Within r²SCAN, CaIr<sub>4</sub>In<sub>2</sub>Sn<sub>4</sub> intermetallic (#121) is found to have an electric field gradient V<sub>zz</sub> at Ca of 3.28 ×10²¹ V/m², a Ca quadrupolar asymmetry parameter η<sub>Q</sub> of 0.00, a Ca quadrupolar coupling constant C<sub>Q</sub> (absolute value) of 3.24 MHz, a Ca NQR frequency ν<sub>NQR</sub> (highest line) of 0.694 MHz, an electric field gradient V<sub>zz</sub> at In of -24.5 ×10²¹ V/m² and an In quadrupolar asymmetry parameter η<sub>Q</sub> of 0.63.
ErMg (Pm-3m) was studied in r²SCAN, where its N_5d(E<sub>F</sub>) of Er in states/(eV·Er atom) equals 1.79.